crystal & case & theory & remark & electron affinity [eV] \\
\hline
Hf2S3Se & 2D form & HSEsol & - & 5.0 \\
BiGeScTe4 & 2D form, under an in-plane biaxial strain of +0.5% & DFT (PBEsol) & doubtful & 4.8 \\
S2Zr & 2D form & DFT-LDA & - & 5.6 \\
Sn2HfS6 & sheet & hybrid DFT (HSE06) & - & 5.4 \\
Mo2S2SeTe & 2D form & DFT (r2SCAN) & doubtful & 4.4 \\
I2Zn & 2D form & DFT (r2SCAN) & - & 4.0 \\
AgF & 2D form, under an in-plane biaxial strain of +2% & AM05 & - & 5.6 \\
InI3 & sheet & HLE17 & - & 5.7 \\
AuF & 2D form, constrained to the TlF lattice & HSEsol & - & 5.9 \\
Sb3ScSe4Te2 & 2D form, uniaxial ΔL/L_0 = +2% along the in-plane direction orthogonal to a shortest lattice vector & DFT (r2SCAN) & doubtful & 4.8 \\
InSe & 2D form & DFT (r2SCAN) & - & 4.3 \\
AlCl6Sc & 2D form, under an in-plane biaxial strain of +0.75% & hybrid DFT (HSE06) & - & 3.7 \\
CdCl2 & 2D form & BLYP & - & 4.4 \\
Cl3Ti & 2D form & DFT (r2SCAN) & - & 5.1 \\
BiSbSe3 & sheet & r²SCAN+rVV10 & - & 4.9 \\
MoS3SeW & 2D form, uniaxial ΔL/L_0 = -2% along the in-plane direction orthogonal to a shortest lattice vector & HISS & doubtful & 4.1 \\
S4Se2Sn3 & 2D form & PBEsol+D3 & - & 5.1 \\
FIPb & 2D form, uniaxial ΔL/L_0 = -1% along the in-plane direction orthogonal to a shortest lattice vector & N12-SX & - & 3.7 \\
MoO6W & 2D form, under an in-plane biaxial strain of +0.8% & DFT (r2SCAN) & doubtful & 6.8 \\
ClOV & 2D form & DFT (r2SCAN) & - & 5.6 \\
S2W & 2D form, under an in-plane biaxial strain of +0.5% & WC & - & 3.8 \\
Hf3TiS8 & sheet, +1.5% biaxial strain in its plane & DFT (PBEsol) & - & 5.6 \\
W2S2SeTe & sheet & HSEsol & doubtful & 4.0 \\
Ge2Bi2Se5 & sheet & TPSS & - & 4.9 \\
AsClTe & 2D form & DFT (PBEsol) & doubtful & 3.7 \\
InScSnTe4 & 2D form & DFT (r2SCAN) & doubtful & 4.7 \\
Hf4Se10Zr & 2D form & DFT (PBEsol) & - & 5.1 \\
Bi2O2ClBr & sheet, -2% biaxial strain in its plane & DFT (r2SCAN) & - & 4.4 \\
Se3Sn4Te & 2D form, under an in-plane biaxial strain of +1.5% & DFT (PBEsol) & - & 3.6 \\
I3Y & 2D form, constrained to the NpI3 lattice & HISS & - & 3.4 \\
Cl3V & 2D form & HSEsol & doubtful: this k-mesh is coarse for a metal & 5.4 \\
Ga2InSe2Te & 2D form & DFT (PBEsol) & doubtful & 4.0 \\